| Formula | System | Method | Remark | Result |
|---|---|---|---|---|
| SiO2(101) surface (α-cristobalite) bearing 4.9 OH/nm² as single silanols | reaction O-H* + Ni(dmamp)2 → O-Ni(dmamp)* + Hdmamp (first ligand exchange; dmamp = 1-dimethylamino-2-methyl-2-propoxo), 1.63 nm² cell | transition-state theory on r²SCAN+rVV10 | this method missed its lab check on barriers; a higher saddle may lie on the way; a lower path may exist; a spin crossing wasn't calculated; the products lie above the transition state | log10 of the rate constant of crossing the barrier in s⁻¹ (from the adsorbed state, 100 °C) 7.6; log10 of the rate constant of crossing the barrier in s⁻¹ (from the adsorbed state, 200 °C) 8.7; log10 of the rate constant of crossing the barrier in s⁻¹ (from the adsorbed state, 300 °C) 9.5; log10 of the rate constant of crossing the barrier in s⁻¹ (from the adsorbed state, 400 °C) 10.0 |
| NH2/NH-terminated β-Si3N4(0001) (6.0 NH2 nm⁻², 6.0 NH nm⁻²) | reaction N-SiH2Cl* + NH3 + NH3 → N-SiH2(NH2)* + NH3·HCl (co-reactant's ligand exchange; following N-H* + SiH2Cl2 → N-SiH2Cl* + HCl; the grafted Si is bonded to one NH of the surface), 1.50 nm² cell | transition-state theory on r²SCAN+rVV10 | this method missed its lab check on barriers; the products lie above the transition state | log10 of the rate constant of crossing the barrier in s⁻¹ (from the adsorbed state, 100 °C) 7.4; log10 of the rate constant of crossing the barrier in s⁻¹ (from the adsorbed state, 200 °C) 8.4; log10 of the rate constant of crossing the barrier in s⁻¹ (from the adsorbed state, 300 °C) 9.0; log10 of the rate constant of crossing the barrier in s⁻¹ (from the adsorbed state, 400 °C) 9.5 |
| amorphous-phase Al2O3, θ(F) = 7.2 nm⁻² | ligand transfer F* + Al(C2H5)3 → C2H5* + AlF(C2H5)2, which hands C2H5 to a top Al atom (originally bonded to 2 O and 2 F), 1.11 nm² cell | transition-state theory on ωB97M-V//r²SCAN+rVV10 | r2SCAN+rVV10 missed its lab check on barriers; a higher saddle may lie on the way; one patch of a glass that a learned potential made; the products lie above the transition state; the surface is metastable, as it has a lower form | log10 of the rate constant of crossing the barrier in s⁻¹ (from the adsorbed state, 150 °C) 5.4; log10 of the rate constant of crossing the barrier in s⁻¹ (from the adsorbed state, 250 °C) 6.7; log10 of the rate constant of crossing the barrier in s⁻¹ (from the adsorbed state, 350 °C) 7.6 |
| (2×1)-reconstructed Si(100) surface with each dimer atom capped by a single H | etch step (*O)(*Si)(*SiH)SiH + HCl(g) → (*O)(*SiH)SiHCl + *SiH (HCl breaking the Si-Si back bond; O inserted in one of its back bonds), 1.18 nm² cell | transition-state theory on rev-vdW-DF2//r²SCAN+rVV10 | r2SCAN+rVV10 missed its lab check on barriers | log10 of the rate constant of crossing the barrier in s⁻¹ (from the adsorbed state, 25 °C) -12.6; log10 of the rate constant of crossing the barrier in s⁻¹ (from the adsorbed state, 250 °C) -2.0; log10 of the rate constant of crossing the barrier in s⁻¹ (from the adsorbed state, 600 °C) 3.7 |
| otherwise clean Ge(001) surface in its 2×1 reconstruction under +1.5% in-plane strain | reaction SiH2Cl* → SiH2* + Cl* (decomposition of an adsorbed fragment; the group's Cl moves to a surface Ge atom that is three or more bonds from its site, and its Si atom bonds to a surface Ge atom that is two bonds from its site) at the two atoms of one dimer (Ge-SiH2Cl and Ge-Cl), 2.64 nm² cell | transition-state theory on rev-vdW-DF2//r²SCAN+rVV10 | r2SCAN+rVV10 missed its lab check on barriers; a state with two lone dangling bonds may have a lower, spin-polarized form; may be too high, as neighbouring dimers tilt alike at a saddle | log10 of the rate constant of crossing the barrier in s⁻¹ (300 °C) 3.8; log10 of the rate constant of crossing the barrier in s⁻¹ (400 °C) 5.0; log10 of the rate constant of crossing the barrier in s⁻¹ (500 °C) 5.9 |
| hydroxylated (-111) surface of monoclinic HfO2, bearing 2.3 terminal and 2.3 bridging OH groups per square nanometre | reaction O-H* + Cu(dmap)2 → O-Cu(dmap)* + Hdmap (first ligand exchange; dmap = 1-dimethylamino-2-propoxo), 1.31 nm² cell | transition-state theory on ωB97M-V//r²SCAN+rVV10 | r2SCAN+rVV10 missed its lab check on barriers; the products lie above the transition state | log10 of the rate constant of crossing the barrier in s⁻¹ (from the adsorbed state, 100 °C) 10.5; log10 of the rate constant of crossing the barrier in s⁻¹ (from the adsorbed state, 200 °C) 11.0; log10 of the rate constant of crossing the barrier in s⁻¹ (from the adsorbed state, 300 °C) 11.3; log10 of the rate constant of crossing the barrier in s⁻¹ (from the adsorbed state, 400 °C) 11.5 |
| otherwise unpassivated InAs(110) surface | reaction SH* → S* + H* (decomposition of an adsorbed fragment; the group's H moves to a surface As atom that is three or more bonds from its site, and its S atom bonds to a surface In atom that is two bonds from its site) at two bonded surface atoms (In-SH and As-H), 1.57 nm² cell | transition-state theory on ωB97M-V//r²SCAN+rVV10 | r2SCAN+rVV10 missed its lab check on barriers | log10 of the rate constant of crossing the barrier in s⁻¹ (400 °C) 2.5; log10 of the rate constant of crossing the barrier in s⁻¹ (550 °C) 4.1; log10 of the rate constant of crossing the barrier in s⁻¹ (700 °C) 5.2 |
| fluorinated In2O3(111) surface of the bixbyite phase at a F coverage of 3.4 nm⁻² | ligand transfer F* + SiCl2(CH3)2 → Cl* + SiFCl(CH3)2, which hands Cl to a top In atom (originally bonded to 3 O and 3 F), 1.78 nm² cell | transition-state theory on ωB97M-V//r²SCAN+rVV10 | r2SCAN+rVV10 missed its lab check on barriers; the reagent may bind far more strongly at the surface's O | log10 of the rate constant of crossing the barrier in s⁻¹ (from the adsorbed state, 150 °C) 2.2; log10 of the rate constant of crossing the barrier in s⁻¹ (from the adsorbed state, 250 °C) 4.0; log10 of the rate constant of crossing the barrier in s⁻¹ (from the adsorbed state, 350 °C) 5.2 |
| rutile-TiO2(110), adsorbate-free | reaction H2O → OH* + H* (dissociative adsorption), 1.15 nm² cell | transition-state theory on rev-vdW-DF2//r²SCAN+rVV10 | r2SCAN+rVV10 missed its lab check on barriers; sensitive to the slab's thickness | log10 of the rate constant of crossing the barrier in s⁻¹ (from the adsorbed state, 100 °C) 11.3; log10 of the rate constant of crossing the barrier in s⁻¹ (from the adsorbed state, 200 °C) 11.6; log10 of the rate constant of crossing the barrier in s⁻¹ (from the adsorbed state, 300 °C) 11.7; log10 of the rate constant of crossing the barrier in s⁻¹ (from the adsorbed state, 400 °C) 11.8 |
| fluorinated bixbyite Y2O3(111), with 9.3 F per nm² | etch step *YF3 + *O + HF(g) + H2O(g) → *YF3-F + *O-H + H2O(g) (HF splitting its H-F bond over YF3 and O, with H2O as the proton's relay), 1.94 nm² cell | transition-state theory on rev-vdW-DF2//r²SCAN+rVV10 | not checked against measurements; the products lie above the transition state; the surface has many forms, and lower ones may exist | log10 of the rate constant of crossing the barrier in s⁻¹ (from the adsorbed state, 25 °C) -2.0; log10 of the rate constant of crossing the barrier in s⁻¹ (from the adsorbed state, 250 °C) 4.1; log10 of the rate constant of crossing the barrier in s⁻¹ (from the adsorbed state, 600 °C) 7.4 |
| otherwise uncovered AlAs(110) | reaction CH3* + H* → CH4(g) (recombinative desorption) at two bonded surface atoms (Al-CH3 and As-H), 1.36 nm² cell | transition-state theory on rev-vdW-DF2//r²SCAN+rVV10 | r2SCAN+rVV10 missed its lab check on barriers; a higher saddle may lie on the way | log10 of the rate constant of crossing the barrier in s⁻¹ (400 °C) 3.4; log10 of the rate constant of crossing the barrier in s⁻¹ (550 °C) 5.1; log10 of the rate constant of crossing the barrier in s⁻¹ (700 °C) 6.3 |
| fluorinated β-Ga2O3 (010) surface with an F coverage of 11.6 nm⁻² | ligand transfer F* + SiH2Cl2 → Cl* + SiH2FCl, which hands Cl to a top Ga atom (originally bonded to 3 F and 2 O), 1.37 nm² cell | transition-state theory on ωB97M-V//r²SCAN+rVV10 | r2SCAN+rVV10 missed its lab check on barriers; a lower path may exist; the surface is metastable, as it has a lower form | log10 of the rate constant of crossing the barrier in s⁻¹ (from the adsorbed state, 150 °C) 12.0 |
| GaF3(01-12) plus one GaF3 unit | ligand transfer F* + Hhfac → hfac* + HF, which hands hfac to the added Ga atom (originally bonded to 6 F), 2.01 nm² cell | transition-state theory on r²SCAN+rVV10 | this method missed its lab check on barriers; a bond has opened before the start, over an unknown barrier; a lower path may exist; a surface atom is also pulled from its site; the barrier may be largely the molecule's release from another site | log10 of the rate constant of crossing the barrier in s⁻¹ (from the adsorbed state, 150 °C) 3.2; log10 of the rate constant of crossing the barrier in s⁻¹ (from the adsorbed state, 250 °C) 5.3; log10 of the rate constant of crossing the barrier in s⁻¹ (from the adsorbed state, 350 °C) 6.6 |
| Si(001)-(2×1):H | reaction GeH3SiH3(g) + H* → GeH3* + SiH4(g) (exchange with a surface group; the molecule's Ge atom gives one of its own H atoms to the leaving group, and takes the surface's) at a surface Ge atom next to Si, 2.36 nm² cell | transition-state theory on HSE06-D3(BJ)//r²SCAN+rVV10 with a ωB97M-V cluster correction | not checked against measurements | log10 of the rate constant of crossing the barrier in s⁻¹ (from the adsorbed state, 800 °C) 6.3; log10 of the rate constant of crossing the barrier in s⁻¹ (from the adsorbed state, 1000 °C) 7.5 |
| clean (110) surface of InP | reaction AlMe3 → AlMe2* + Me* (dissociative adsorption), 1.47 nm² cell | transition-state theory on r²SCAN+rVV10 | this method missed its lab check on barriers | log10 of the rate constant of crossing the barrier in s⁻¹ (from the adsorbed state, 100 °C) 6.9; log10 of the rate constant of crossing the barrier in s⁻¹ (from the adsorbed state, 200 °C) 8.3; log10 of the rate constant of crossing the barrier in s⁻¹ (from the adsorbed state, 300 °C) 9.1; log10 of the rate constant of crossing the barrier in s⁻¹ (from the adsorbed state, 400 °C) 9.7 |
| monolayer MoS2, with one top S in 16 missing | reaction TiCl4 → TiCl3* + Cl* (dissociative adsorption), 1.40 nm² cell | transition-state theory on HSE06-D3(BJ)//r²SCAN+rVV10 | r2SCAN+rVV10 missed its lab check on barriers; a spin crossing wasn't calculated; the saddle may be that of another motion | log10 of the rate constant of crossing the barrier in s⁻¹ (from the adsorbed state, 300 °C) 6.7; log10 of the rate constant of crossing the barrier in s⁻¹ (from the adsorbed state, 400 °C) 7.4 |
| otherwise H-terminated diamond(111) | reaction CH3* + H* → CH4(g) (recombinative desorption) at two neighbouring top atoms (C-CH3 and C-H), 0.88 nm² cell | transition-state theory on RPBE//r²SCAN+rVV10 | r2SCAN+rVV10 missed its lab check on barriers; a spin crossing wasn't calculated | log10 of the rate constant of crossing the barrier in s⁻¹ (700 °C) -0.3; log10 of the rate constant of crossing the barrier in s⁻¹ (900 °C) 2.5; log10 of the rate constant of crossing the barrier in s⁻¹ (1100 °C) 4.5 |
| otherwise clean Si(001)-(2×1) with one subsurface P atom directly below the reaction site | reaction SiH2Cl* → SiH2* + Cl* (decomposition of an adsorbed fragment; the group's Cl moves to a surface Si atom that is three or more bonds from its site, and its Si atom bonds to a surface Si atom that is two bonds from its site) at the two atoms of one dimer (Si-SiH2Cl and Si-Cl), 2.36 nm² cell | transition-state theory on RPBE//r²SCAN+rVV10 | r2SCAN+rVV10 missed its lab check on barriers; the reference surface relaxed to a lower form; this method's largest rise lies between other states | log10 of the rate constant of crossing the barrier in s⁻¹ (from the start of the path, 400 °C) 9.5; log10 of the rate constant of crossing the barrier in s⁻¹ (from the start of the path, 600 °C) 10.1; log10 of the rate constant of crossing the barrier in s⁻¹ (from the start of the path, 800 °C) 10.4; log10 of the rate constant of crossing the barrier in s⁻¹ (from the start of the path, 1000 °C) 10.6 |
| −1.5% biaxially strained clean GaN(10-10) | reaction NH3(g) → NH2* + H* (dissociative adsorption; NH2 goes to the Ga atom and H to the N atom) at two bonded surface atoms (bare Ga and bare N), 1.28 nm² cell | transition-state theory on rev-vdW-DF2//r²SCAN+rVV10 | r2SCAN+rVV10 missed its lab check on barriers | log10 of the rate constant of crossing the barrier in s⁻¹ (from the adsorbed state, 700 °C) 9.3; log10 of the rate constant of crossing the barrier in s⁻¹ (from the adsorbed state, 900 °C) 10.0; log10 of the rate constant of crossing the barrier in s⁻¹ (from the adsorbed state, 1100 °C) 10.5 |
| adsorbate-free Co(0001) | reaction F* + BF2* → BF3 (ligand's removal by a reducing agent's fragment; following BF3 → BF2* + F*; the grafted B is bonded to two Co of the surface), 0.84 nm² cell | transition-state theory on RPBE//r²SCAN+rVV10 | not checked against measurements | log10 of the rate constant of crossing the barrier in s⁻¹ (100 °C) 7.4; log10 of the rate constant of crossing the barrier in s⁻¹ (200 °C) 8.5; log10 of the rate constant of crossing the barrier in s⁻¹ (300 °C) 9.3; log10 of the rate constant of crossing the barrier in s⁻¹ (400 °C) 9.8 |
| amorphous Si2N2O surface with 1.7 NH2/nm², 3.4 OH/nm² and 3.4 NH/nm² | etch step (*NH)2(*O)Si(OH) + HF(g) + NH3(g) → (*NH)(*O)SiF(OH) + *NH2 + NH3(g) (HF breaking the Si-N back bond, with NH3 as the proton's relay), at the Si that starts bonded to O at 1.62, O at 1.66, N at 1.70 and N at 1.73 Å, whose 1.73 Å bond breaks, 1.18 nm² cell | transition-state theory on r²SCAN+rVV10 | this method missed its lab check on barriers; a higher saddle may lie on the way; a proton is already shared or passed in the adsorbed state; its edge-sharing tetrahedra may be unusually reactive; one patch of a glass that a learned potential made; one site of one small amorphous model; the surface is metastable, as it has a lower form | log10 of the rate constant of crossing the barrier in s⁻¹ (from the adsorbed state, 25 °C) -7.6; log10 of the rate constant of crossing the barrier in s⁻¹ (from the adsorbed state, 250 °C) 1.2; log10 of the rate constant of crossing the barrier in s⁻¹ (from the adsorbed state, 600 °C) 5.9 |